## freestanding (110)-oriented ZrO2 thin film 8 cation layers thick, cut from the ferroelectric orthorhombic Pca2_1 phase, polar axis c, 2×1 cell, bare
r2SCAN+rVV10 results
remark: not checked against measurements
mean bond length in cation layer 1 (counted from the surface, mean of both faces): 2.075 Å
mean bond length in cation layer 2 (counted from the surface, mean of both faces): 2.143 Å
mean bond length in cation layer 3 (counted from the surface, mean of both faces): 2.144 Å
mean bond length in cation layer 4 (counted from the surface, mean of both faces): 2.148 Å